Simulation summary

crystal; symmetry; method; remark; mixing enthalpy with respect to I4/mmm Ta2Ru3 and I4/mmm Nb2Ru3 [meV per atom]
orthorhombic TaNbRu3; Cmcm, No. 63; vdW-DF-cx; doubtful: it includes the strain energy of another functional's geometry; 0.948